Computed values

| compound | symmetry | theory | formation energy [eV per atom] |
|---|---|---|---|
| NiCaRb2Br6 | Fm-3m | r2SCAN+U+rVV10 | -1.67 |
| Cu4CaAs2 | P42/mnm | r2SCAN | -0.42 |